Calculated properties

anatase TiO2 with 1 Sr for Ti and 2 F for O in 8 formula units, lowest arrangement found, stress-free, space group P-42m, the ideal anatase cell's axes a ≤ b, single domain at 0 K and fixed strain by DFT-LDA (remark: the same calculation in r2SCAN+rVV10 missed its lab check) -> mean static dielectric constant ε_0 33.5, ε_a(0) 39.8, static permittivity in the b direction 39.8, static dielectric constant along c 20.9
wurtzite zinc oxide [P6_3mc, No. 186], iron on the zinc site (Fe_Zn), charge +1, spin 5/2, about C3v symmetry, nucleus: Zn with 4 O at 1.95 to 2.03 Å, 3.26 Å from the atom with the most spin, mean of 9 alike by HSE06 hybrid DFT (remark: the isotropic part lacks core polarization) -> zinc-67 hyperfine interaction along the principal axis of weakest coupling 0.12 MHz, zinc-67 hyperfine interaction along the principal axis of intermediate coupling strength 0.33 MHz, ⁶⁷Zn HFC tensor eigenvalue of greatest magnitude 0.81 MHz
OH-covered m-HfO2(001) with 7.6 nm⁻² bridge-bonded OH, after one-for-one Br-for-OH exchange of 7.6 OH nm⁻², reaction OH(surface) + HBr(g) → Br(surface) + H2O(g), 1.05 nm² cell by HSE06//r²SCAN+rVV10 (remark: not checked against measurements) -> mean ΔE_rxn from zero up to this coverage 0.27 eV, mean ΔE_rxn from 5.7 nm⁻² up to this coverage 0.77 eV
amorphous InGaZnO4 of low density (4.75 g/cm³), Ga atom (bonded to 4 O at 1.83 to 1.86 Å) (the higher in coupling of 2 such), defect-free, quenched sample 8 by r²SCAN with semicore states (remark: such values missed their lab check; a learned potential made the glass) -> gallium-71 quadrupolar coupling C_Q -7.5 MHz
V_O + 2 H near the amorphous SiO2/amorphous InGaZnO4 interface, model 2, 0.5 Å into the amorphous SiO2 from interface 2 by r2SCAN meta-GGA (remark: one site in one model; includes a wider rearrangement of the stack; the passivant doesn't stay bonded at the defect; not checked against measurements) -> energy of reaction for passivation, atoms referenced to H2 molecules, Fermi energy at midgap of a-InGaZnO4 (negative = exothermic) -2.01 eV
wet-etch step in which aqueous F⁻ breaks the Si-Ge bond of the SiGe cluster model Si(SiH3)2(OH)-GeH3, 3 further explicit waters, etchant at 1 mol/L, an alternative to the lowest path found, direct path with no adduct by LC-ωPBE-D3(BJ)/SMD//B3LYP-D4 (remark: this method missed its lab check; ωB97M-V's barriers for Ge and SiGe are far above those from measured etch rates) -> largest free energy barrier at 25 °C measured from the reactants or any preceding minimum 75.2 kJ/mol
clean Ir(111) surface, O atom (bonded to C; O-C 1.14 Å; one of 3 alike) of intact adsorbed Mo(CO)6, coverage 0.98 per nm² by RPBE ΔSCF on r²SCAN+rVV10 geometries (remark: its lab check passed, but had no case like this; at best metastable, as a reacted form is lower; a charge-transfer final state, so the main line may lie higher) -> O 1s BE (vs. E_F, one-point calibration to experiment) 532.15 eV
reaction MoH2(EtCp)2(g) + 14 H2O(g) → Mo(s) + 14 CO(g) + 24 H2(g) by RPBE//rev-vdW-DF2 (remark: this method missed its lab check, putting depositions too far uphill) -> reaction energy from total electronic energies 21.92 eV, reaction free energy at 200 °C with each gas at 1 bar 2.40 eV, reaction free energy at 300 °C with each gas at 1 bar -0.63 eV, reaction free energy at 400 °C with each gas at 1 bar -3.70 eV
cubic nickel monoaluminide [Pm-3m, No. 221], silver on the nickel site (Ag_Ni) by LAK + defect scattering theory (remark: not checked against measurements; may not be converged with the cell's size) -> specific residual resistivity (dilute limit) 1.00 μΩ cm per at.%
zinc-blende indium phosphide, cadmium on the indium site (Cd_In), charge -1, no free-carrier scattering, 1e20 defects/cm³ by r²SCAN + T-matrix and Boltzmann transport (remark: this method missed its lab check on dopants that give free carriers; the defect's scattering is probably a little low) -> κ_lat at 300 K with the defect modeled as a pure force-constant perturbation 43.4 W/m-K
Ge(OH)3-NHGe(OH)3 + H3O⁺ acid hydrolysis reaction (aq, Ge–N cleavage, cluster model of oxidized Ge nitride surface), 3 further explicit waters, etchant at 1 mol/L, associative path by LC-ωPBE-D3(BJ)/SMD//B3LYP-D4 (remark: this method missed its lab check) -> free energy of the pre-reaction complex with respect to the isolated reactants at 25 °C 22.0 kJ/mol, free energy of the Ge–O bond-forming transition state TS1 relative to the isolated reactants at 25 °C 34.7 kJ/mol, free energy of the adduct intermediate relative to the isolated reactants at 25 °C 20.8 kJ/mol, Gibbs free energy ΔG at 25 °C of the second transition state, in which the Ge–N bond breaks and H is transferred, referenced to infinitely separated reactants 45.4 kJ/mol, ΔG of the product complex vs. separated reactants (25 °C) -17.2 kJ/mol
gas-phase abstraction Mo(PhEt)2 + H → Mo(cyclo[C(CHCH3)CHCHCHCHCH])(PhEt) + H2, PhEt: ethylbenzene by PBE0-D3(BJ)//ωB97X-D3(BJ) (remark: the same calculation in ωB97M-V missed its lab check on activation energies) -> doublet TS enthalpy relative to isolated reactants (T = 298 K) 8.8 kJ/mol